crystal, symmetry, case, theory, remark, result
orthorhombic FeSb2, "Pnnm, no. 58", "(010) surface plane, t_film = 16.1 Å", DFT-PBEsol, doubtful, surface energy 1.28 J m-2
BN, -, "film with its surfaces parallel to the (110) planes, around 8 Å in thickness", DFT (LDA), -, calculated E_g^dir 2.925 eV
triclinic GaAl7N6P2, "P1, no. 1", "neutral Al self-interstitial (Al_{i}), supercell size: 32 atoms, reference: pure elements", DFT-PBE, -, energy of formation 2.91 eV
trigonal ZrSn3Se8, "P-3m1, no. 164", "2D form, number of layers: 1", DFT (LDA), doubtful: it includes the strain energy of another functional's geometry, heat of formation -0.48 eV per atom
ScAu2, I4/mmm, "(001) surface, 4.4 Å film", DFT-PBE, -, average distance from each atom to its closest neighbor 2.934 Å; slab thickness between the outermost nuclei 2.987 Å; separation of the closest pair of atoms 2.934 Å
HfZr, P-6m2, under +2% of biaxial strain in the (0001) plane, DFT-PBEsol, -, a-axis lattice constant 3.232 Å; lattice parameter c 4.993 Å
tetragonal WMoO6, "P4mm, no. 99", "Nb at the Mo position (Nb_{Mo}), site fraction 1/4", WC, doubtful: it includes the strain energy of another functional's geometry, substitution energy -0.90 eV
B19 TiPd, "Pmma, no. 51", "(100) surface plane, t_film = 11.5 Å", optB86b-vdW, -, density of electronic states g(E) within roughly 0.2 eV on either side of the Fermi level 1.487 states/eV per atom
monoclinic Na2CdSnSe4, "C2/m, no. 12", "(010) surface plane, t_film = 4.0 Å", revPBE, -, IP 5.55 eV
AlBN2, -, sheet, DFT (LDA), -, maximum zone-centre phonon frequency ω_max of the modelled cell 1298 cm⁻¹
monoclinic In3Ga4AlP8, "Pm, no. 6", "neutral Ga on the In site (Ga_{In}) (site 2 of 3), 32-site supercell", DFT-PBE, -, mean outward NN displacement Δr around the defect -0.120 Å; maximum host-atom displacement 0.135 Å
trigonal Sc2InN3, "P-3m1, no. 164", "Si at the In position (Si_{In}), +3% biaxial strain in the (0001) plane (cubic {111}), 1 in 4 substituted", revPBE, doubtful: it includes the strain energy of another functional's geometry, substitution energy 0.05 eV